First-principles data

compound, symmetry, system, functional, result
monoclinic hafnium dioxide, P21/c, "Hf-site Y paired with Hf-site Nb, charge -1, spin 1/2, about C1 symmetry, nucleus: Hf with 7 O at 2.04 to 2.24 Å, 3.4 Å from the atom with the most spin", HSE06, net spin within the atom's Voronoi cell 0.005 electrons; atomic d spin population ρ_d (PAW sphere) 0.005 electrons
4H-silicon carbide, -, "C-site P paired with C-site F, 4H polytype, charge +1, spin 1/2, on the quasi-cubic site of C and the quasi-cubic site of C, about C1 symmetry, nucleus: Si with 3 C at 1.86 to 1.88 Å, with the most spin", HSE06, net spin within the atom's Voronoi cell 0.406 electrons; s-orbital spin population in the atom's PAW sphere 0.044 electrons; local p-channel spin population (PAW-sphere projection) 0.165 electrons; atomic d spin population ρ_d (PAW sphere) 0.004 electrons